- PtPdTl (space group C2/m): optPBE-vdW volume per atom 18 Å^3/atom